1. OH adsorbate on a substrate-free MoSe2 monolayer, undissociated, 0.66 molecules/nm²: HSE06-D3//r²SCAN+rVV10 (remark: not checked against measurements; at best metastable, as a reacted form is lower in r2SCAN+rVV10) energy of adsorption, negative when adsorption is favorable -0.48 eV
2. bare (010) facet of the β polymorph of Ga2O3, ordered monolayer of the thiol C6H6S (R-SH → RS* + H*, R = phenyl, H* on a surface anion), 1.46 molecules/nm², 1 per cell: rev-vdW-DF2 avg. no. of bonds to substrate 2 per molecule, average distance from the adsorbate's S to the surface Ga atoms it is bonded to 2.40 angstrom
3. vitreous HfSiO4, reaction Si-O + NH3 → Si-NH2 + H-O of one molecule with one Si-O bond, representative scissile bond of 1.62 Å, attacked Si center 4-fold coordinated by O, departing O 2-fold by Si with a bond angle of 138°: r²SCAN on r²SCAN+rVV10 geometries (remark: not checked against measurements; a learned potential made the glass; other bonds change too; the search is unsure in glasses with a metal) energy of the unreacted molecule adjacent to the bond vs. the isolated molecule and guest-free glass 0.13 eV
4. the gas-phase ligand exchange GeH4 + SiH2I2 → GeH3I + SiH3I: ωB97M-V//ωB97X-D3(BJ) (remark: not checked against measurements) enthalpy barrier at 298 K with respect to the free reactants on the singlet potential energy surface 175.5 kJ/mol